First-principles data

Calculations on Mg3Pt12In (P4/mmm) with r2SCAN meta-GGA yield a nearest-neighbour Mg–Pt distance of 2.77 angstrom, a nearest-neighbour spacing d(Pt–Pt) of 2.77 angstrom and a nearest-neighbour Pt–In distance of 2.79 angstrom.

With r2SCAN meta-GGA, we obtain for VCoRh (Cm) a nearest-neighbour spacing d(Co–Co) of 2.49 angstrom, a nearest-neighbour V–Co distance of 2.51 angstrom, a nearest-neighbour V–Rh distance of 2.52 angstrom and a nearest-neighbour Co–Rh distance of 2.54 angstrom.

With r2SCAN+rVV10, we obtain for AcUHfS6 (P-31c, no. 163) a nearest-neighbour Hf–S distance of 2.54 angstrom, a nearest-neighbour U–S distance of 2.61 angstrom and a nearest-neighbour Ac–S distance of 2.99 angstrom.

With r2SCAN+rVV10, we obtain for Tb7RhI12 (R-3, no. 148) a nearest-neighbour Tb–Rh distance of 2.68 angstrom and a nearest-neighbour Tb–I distance of 3.04 angstrom.

Calculations on TaPtGa (P6_3/mmc, no. 194) with r2SCAN meta-GGA yield a nearest-neighbour Pt–Ga distance of 2.54 angstrom and a nearest-neighbour spacing d(Ta–Ta) of 2.82 angstrom.

Calculations on Li2TlSb (Fm-3m) with r2SCAN meta-GGA yield a nearest-neighbour Li–Sb distance of 3.05 angstrom and a nearest-neighbour Li–Tl distance of 3.05 angstrom.

With r2SCAN meta-GGA, we obtain for K2Ga2As2O (C2/m) a nearest-neighbour Ga–O distance of 1.88 angstrom, a nearest-neighbour Ga–As distance of 2.49 angstrom and a nearest-neighbour K–O distance of 2.91 angstrom.

Calculations on Zr20Ge13 (P2/m, no. 10) with r2SCAN meta-GGA yield a nearest-neighbour Zr–Ge distance of 2.61 angstrom and a nearest-neighbour spacing d(Zr–Zr) of 2.84 angstrom.

With r2SCAN+rVV10, we obtain for Na2PuSbTe4 (P2/m, no. 10) a nearest-neighbour Sb–Te distance of 3.09 angstrom, a nearest-neighbour Pu–Te distance of 3.14 angstrom and a nearest-neighbour Na–Te distance of 3.21 angstrom.

Calculations on LaAuOS (P2_1, no. 4) with r2SCAN meta-GGA yield a nearest-neighbour Au–S distance of 2.29 angstrom and a nearest-neighbour La–O distance of 2.37 angstrom.

With r2SCAN meta-GGA, we obtain for CoRuIr3 (C2/m) a nearest-neighbour Co–Ir distance of 2.56 angstrom and a nearest-neighbour Ru–Ir distance of 2.64 angstrom.

Calculations on LiLa2PuS5 (Cmc2_1, no. 36) with r2SCAN meta-GGA yield a nearest-neighbour Li–S distance of 2.35 angstrom, a nearest-neighbour Pu–S distance of 2.68 angstrom and a nearest-neighbour La–S distance of 2.92 angstrom.

Calculations on La2IrSi (P2_1/m, no. 11) with r2SCAN meta-GGA yield a nearest-neighbour Ir–Si distance of 2.44 angstrom and a nearest-neighbour La–Ir distance of 2.87 angstrom.

Calculations on Rh3InSnS2 (R-3m, no. 166) with r2SCAN meta-GGA yield a nearest-neighbour Rh–S distance of 2.30 angstrom, a nearest-neighbour Rh–In distance of 2.80 angstrom and a nearest-neighbour Rh–Sn distance of 2.81 angstrom.

With r2SCAN+rVV10, we obtain for Sr3Ce2UAs6 (C2/m) a nearest-neighbour U–As distance of 2.85 angstrom, a nearest-neighbour Ce–As distance of 2.97 angstrom and a nearest-neighbour Sr–As distance of 3.14 angstrom.

With r2SCAN meta-GGA, we obtain for Na4Mn3TiSe8 (R-3m, no. 166) a nearest-neighbour Ti–Se distance of 2.59 angstrom, a nearest-neighbour Mn–Se distance of 2.62 angstrom and a nearest-neighbour Na–Se distance of 2.95 angstrom.

With r2SCAN meta-GGA, we obtain for LaPtAl6 (P4/mmm) a nearest-neighbour spacing d(Al–Al) of 2.51 angstrom, a nearest-neighbour Pt–Al distance of 2.56 angstrom and a nearest-neighbour La–Al distance of 3.30 angstrom.

With r2SCAN meta-GGA, we obtain for Sc2ZnC (P6_3/mmc, no. 194) a nearest-neighbour Sc–C distance of 2.28 angstrom and a nearest-neighbour Sc–Zn distance of 3.00 angstrom.

Calculations on MgTiCu4Al2 (P4/mmm, no. 123) with r2SCAN meta-GGA yield a nearest-neighbour Cu–Al distance of 2.57 angstrom, a nearest-neighbour Ti–Cu distance of 2.57 angstrom and a nearest-neighbour Mg–Cu distance of 2.64 angstrom.

Calculations on La2PtCu3As4 (P-4m2, no. 115) with r2SCAN meta-GGA yield a nearest-neighbour Cu–As distance of 2.40 angstrom, a nearest-neighbour Pt–As distance of 2.56 angstrom and a nearest-neighbour La–Pt distance of 3.26 angstrom.

With r2SCAN+rVV10, we obtain for C6H12N2O7Te (P-1, no. 2) a nearest-neighbour H–O distance of 0.98 angstrom, a nearest-neighbour H–N distance of 1.01 angstrom, a nearest-neighbour C–H distance of 1.08 angstrom, a nearest-neighbour C–O distance of 1.25 angstrom, a nearest-neighbour C–N distance of 1.33 angstrom and a nearest-neighbour spacing d(C–C) of 1.39 angstrom.

With r2SCAN+U, we obtain for BaCoOsO6 (P312) a nearest-neighbour Os–O distance of 1.88 angstrom, a nearest-neighbour Co–O distance of 1.89 angstrom and a nearest-neighbour Ba–O distance of 2.68 angstrom.

Calculations on Ti2CuB2 (Cmmm) with r2SCAN meta-GGA yield a nearest-neighbour spacing d(B–B) of 1.76 angstrom, a nearest-neighbour Cu–B distance of 2.24 angstrom and a nearest-neighbour Ti–B distance of 2.34 angstrom.

With r2SCAN meta-GGA, we obtain for YMgInGe2 (P3m1, no. 156) a nearest-neighbour Mg–Ge distance of 2.67 angstrom, a nearest-neighbour In–Ge distance of 2.72 angstrom and a nearest-neighbour Y–Ge distance of 2.99 angstrom.